{"formula": "zinc-blende Ge0.5Si0.5", "case": "Ir dopant on a Si site, ordered model, charge +1", "xc": "PBEsol", "remark": "from a small supercell, whose images affect the defect strongly", "distance from Ir to Ge (the 4 nearest Ge) [Å]": 2.39, "stretching force constant between Ir and Ge (the 4 nearest Ge) [eV/Å²]": 9.7}